[r2SCAN+U] CoF3 (space group P4/mbm): distance between the nearest cobalt and fluorine atoms = 1.84 angstrom